Computed values

2H-AlN, Be-Ca pair (BeAl–CaAl), charge -1, spin 1/2, about C1 symmetry, nucleus: N with 4 Al at 1.86 to 1.90 Å, 2.82 Å from the atom with the most spin / HSE06 hybrid DFT / principal ¹⁴N hyperfine value (smallest in size) 0.39 MHz / principal ¹⁴N hyperfine value (middle in size) 0.39 MHz / principal ¹⁴N hyperfine value (largest in size) 5.74 MHz / core-polarization part of the isotropic ¹⁴N hyperfine coupling -1.59 MHz